Computed values

LAK on r2SCAN geometries run on amorphous In-Ga oxide (In:Ga = 1:1), In atom (neighbours O at 2.07, 2.19, 2.22 and 2.60 Å; nearest metal Ga at 2.89 Å; 3.34 Å from the defect) with the most spin in its sphere at an O vacancy holding one H (charge 0; as H on metal; the missing O was bonded to 3 In; nearest metals In at 1.9 Å, In at 2.1 Å, Ga at 3.2 Å, In at 3.3 Å and In at 3.5 Å) (remark: a learned potential made the glass; it may ionize in a larger cell; this form is never the stable one in HSE06) finished: s-channel spin population in the atom's projector augmented-wave sphere = 0.251 electrons, p-orbital spin population in the atom's PAW sphere = 0.071 electrons, nd↑ − nd↓ in the atom's PAW sphere = -0.003 electrons
ωB97M-V//ωB97X-D3(BJ) run on gaseous SrF⁻, anion of: strontium monofluoride finished: ground-state multiplicity = 1
HSE run on SiO2 on Si(001) (model 3), Si dangling bond (backed by three Si, a centre of the Pb family) with added H near the interface, 0.9 Å into the Si from interface 1 (remark: one site in one model; a lower structure may be missing; this method missed its lab check) finished: defect binding energy (positive if binding is favorable) relative to H_i placed 8.3 Å inside the Si, with the Fermi energy at the VBM of Si = 2.06 eV, energy gained on trapping H from an interstitial site 8.3 Å deep in the Si with EF at Si midgap = 2.62 eV, hydrogen binding energy relative to its interstitial position 8.3 Å into the silicon (Fermi energy at the conduction-band minimum of Si, positive if favourable) = 2.17 eV
scalar-relativistic r2SCAN run on free pair of neutral scandium and rhenium atoms, energies in the center-of-mass system, classical scattering by the repulsive branch of the lowest state identified (remark: not checked against measurements) finished: MTCS at 100 eV = 3.97 Å², MTCS at 300 eV = 2.60 Å², MTCS at 1000 eV = 1.48 Å², MTCS at 3000 eV = 0.789 Å²
ωB97M-V//ωB97X-D3(BJ) run on the gas-phase dissociation Ta(NtBu)Br⁻ → TaBr + NtBu⁻ (remark: not checked against measurements; includes a large, rough spin-orbit shift; a ground state's spin is unsure) finished: 0 K dissociation energy = 7.37 eV
r2SCAN on r2SCAN+rVV10 geometries run on clean β-Si3N4(0001) surface, C atom (in C3H8N; bonded to 2 H, N and C) of the adsorbed product of the step Hf(NEtMe)4 → Hf(NEtMe)3* + NEtMe*, coverage 0.67 × 10¹⁴ cm⁻² (remark: the surface is metastable, as it has a lower form; the product may have lower forms) finished: ground-state QTAIM charge of C = 0.42 e, Bader charge on C in the core-hole state, including the charge of the hole = -0.73 e, Bader electrons gained by the adsorbate upon core-hole creation (overestimates the charge transfer) = 0.16
LAK ΔSCF on r2SCAN geometries run on orthorhombic Hf0.5Zr0.5O2 between TiN(111) electrodes with 5.6 more O per nm², Hf atom (bonded to 5 O at 2.05 to 2.15 Å and 1 F at 2.17 Å; bonded to the added F; 3.0 Å into the orthorhombic Hf0.5Zr0.5O2 from the electrode's outer plane that the polarization points towards) at F on O's site (2.0 Å into the orthorhombic Hf0.5Zr0.5O2 from the electrode's outer plane that the polarization points towards) in a stack (remark: atoms' shifts narrowly missed their lab check; one small model of the interface; the oxide has a head-to-head domain wall; without the defect, a final state screened by an electron from the metal, up to 1 eV under the poorly screened one; a final state screened by an electron from the metal, up to 1 eV under the poorly screened one; the frozen core made Hf's shifts 21% too large in test molecules) finished: Hf 4f core-level shift relative to the same atom in the defect-free structure = -0.42 eV
RPBE//rev-vdW-DF2 run on reaction Rh(chd)* → Rh* + chd* on Rh(211), chd: 1,3-cyclohexadiene (remark: this method puts whole depositions too far uphill) finished: ΔE of reaction with adsorbates at infinite separation = -0.14 eV
r²SCAN run on HfO2 in the polar orthorhombic Pca2_1 phase, coherent (nucleation-free) switching through Pbcm, oxygen shifting across the cation planes, (111) film, -2% biaxial strain (remark: the same calculation in r2SCAN+rVV10 missed its lab check; real films switch at far lower fields) finished: theoretical intrinsic coercivity from the steepest slope of the polarization-reversal path, forward = 17.5 MV/cm, intrinsic coercive field for backward switching, from the steepest slope of the energy path = 17.5 MV/cm
r2SCAN+rVV10 run on bare W(110), reaction C6H13S* + H2 → HexSH + H* at a full inhibitor layer of hexanethiol (bound by HexSH → C6H13S* + ½ H2; 6.1 per nm²), 1.48 nm² cell (remark: this method missed its lab check on layers' densities and losses; the reference surface relaxed to a lower form) finished: ΔEr for non-interacting reactants going to non-interacting products = 2.20 eV
r2SCAN+rVV10 run on OH-terminated amorphous Al2O3 (7.2 OH nm⁻²), reaction O-[C3H7Cl2Si]* + MoCl5 → O-MoCl4* + [C3H7Cl2Si]Cl at a full inhibitor layer of trichloro(propyl)silane (bound by Si(nPr)Cl3 + H* → SiC3H7Cl2* + HCl; 2.7 per nm²), less one molecule per cell,, 1.11 nm² periodic slab model (remark: an unconfirmed saddle; one patch of a glass that a learned potential made; the slab has a lower form) finished: q_Bader of the reacting O atom at the transition state = -1.27 e, q_Bader of the reacting Si atom at the transition state = 2.94 e, q_Bader of the reacting Mo atom at the transition state = 2.24 e, q_Bader of the reacting Cl atom at the transition state = -0.65 e
LAK on r2SCAN geometries run on amorphous InGaZnO4 (a-InGaZnO4), Zn atom (bonded to 5 O; 3.45 Å from the defect) at interstitial H (charge +1; as a hydroxyl; nearest metals In at 2.4 Å, In at 2.7 Å, Zn at 2.8 Å, Ga at 2.8 Å and In at 2.9 Å) (remark: such values missed their lab check; a learned potential made the glass; the sign means little, as η is near 1) finished: ⁶⁷Zn NQCC (C_Q) = -11.5 MHz